| compound | space group | system | theory | remark | net spin magnetic moment per cell [Bohr magnetons] | maximum spin magnetic moment on a single atom [Bohr magnetons] |
|---|---|---|---|---|---|---|
| rhenium silver chloride (ReAg2Cl6) | R-3, no. 148 | Cd replacing Ag (Cd_Ag), 12.5% Cd doping | rev-vdW-DF2 | - | 11 | 2.103 |
| Li4ZrO4 | Cmcm | N substituting for O (site 1 of 2), 12.5% N | DFT (PBE) | - | 1 | 0.273 |
| zinc-blende InAs | F-43m | neutral As vacancy, 32-atom cell | DFT (PBEsol) | doubtful | 0.263 | 0.010 |
| bismuth iron aluminum oxide (BiFe2AlO6) | R3, no. 146 | neutral missing Al atom (V_Al), simulation box of 40 atoms | DFT (PBE) | - | 2.999 | 3.754 |